Compound & Space group & System & Functional & Remark & E_surf [J m⁻²] \\
\hline
(110) orthorhombic PrCuGe2 surface & Cmcm, no. 63 & - & r2SCAN+rVV10 & - & 1.28 \\
(311) cubic In32P31F surface & P-43m, no. 215 & - & r2SCAN+rVV10 & may be polar & 1.00 \\
(031) orthorhombic AgCdInS3 surface & C222, no. 21 & - & r2SCAN+rVV10 & - & 0.58 \\
LaVO4 & I41/a & (118) surface & r2SCAN & perhaps lowered by a distortion & 0.83 \\
(010) arsenopyrite-type RuAsS surface & - & - & r2SCAN & - & 1.30 \\
(114) tetragonal strontium tungsten oxide surface & - & - & r2SCAN & - & 0.66 \\
(21-31) rhombohedral Cu4BiP10 surface & R3m, no. 160 & - & r2SCAN & perhaps lowered by a distortion & 0.65 \\
Ti5Al2CN2 & R3m & (01-18) surface & r2SCAN & - & 2.16 \\
(0001) hexagonal Sr3SbBO3 surface & P63/mmc, no. 194 & - & r2SCAN & may be polar & 0.90 \\
Gd3ScTa12O36 & Cm & (100) surface & r2SCAN & - & 1.17 \\
(100) orthorhombic Ti13Pb3 surface & Pmm2, no. 25 & - & r2SCAN & - & 1.53 \\
(001) cubic FeRu surface & Pm-3m, no. 221 & - & r2SCAN & - & 3.06 \\
(312) tetragonal Cd4ZnTe5 surface & I-4, no. 82 & - & r2SCAN & - & 0.28 \\
(120) orthorhombic SrAu3In3 surface & Pmmn, no. 59 & - & r2SCAN & - & 0.72 \\
(0001) hexagonal PrAgSn surface & P63mc, no. 186 & - & r2SCAN & - & 1.11 \\
(201) tetragonal Sm5Ir3 surface & P4/ncc, no. 130 & - & r2SCAN & - & 1.16 \\